[r2SCAN+rVV10//rev-vdW-DF2] O₃* dissociation to O₂* and O* on the Ru(0001) surface at a Cp precoverage of 1.3 nm⁻², lateral cell area: 1.59 nm² (remark: the same calculation in rev-vdW-DF2 missed its lab check on clean surfaces' barriers; no saddle, as the path falls straight to the products; a reactant or product has no intact minimum; further bonds break past the saddle): maximum energy along the proposed reaction path, relative to the gas-phase reactant = -3.91 eV